Simulation summary

[Boltzmann equation in r2SCAN+U+rVV10, with Br's mass set to 35.5] Sr2VBr6 in C2/m, temperature: 300, mass of: Br, mass: 35.5 (remark: without scattering by spins): lattice thermal conductivity along c at 300 K by the Boltzmann equation in r2SCAN+U, with one element's mass changed = 1.76 W/(m K)